Simulation summary

Compound	Space group	System	Theory	Electron work function [eV]
rhombohedral zirconium oxide (Zr₃O)	R3̄c	(112̄0) slab	r2SCAN+rVV10	3.71
orthorhombic hafnium tantalum nitride (HfTa₂N₄)	Cmcm	(001) slab	r2SCAN	3.69
orthorhombic iron rhodium silicide (FeRh₄Si₂)	Pnma	(001) slab	r2SCAN	4.64
tetragonal hafnium tantalum nitride (Hf₄TaN₄)	I4/m	(001) slab	r2SCAN	2.92
NaSn3Te4	Cmmm	(201) surface	r2SCAN+rVV10	4.66
tetragonal lanthanum platinum oxide (La₂PtO₄)	I4/mmm	(103) slab	r2SCAN	4.90
orthorhombic intermetallic Ba₃Al₂Sn₂(001)	Immm	-	r2SCAN	1.76
Nd2InTe	R-3m	(10-14) surface	r2SCAN+rVV10	3.66
orthorhombic intermetallic Ba₃Ag₄Sn₄(101)	Immm	-	r2SCAN	2.51
orthorhombic intermetallic GdMnAl₄(211)	Pmma	-	r2SCAN	4.06
La3Ga4	R-3	(3-2-12) surface	r2SCAN	3.06
YIrCd2	Cmcm	(130) surface	r2SCAN	3.71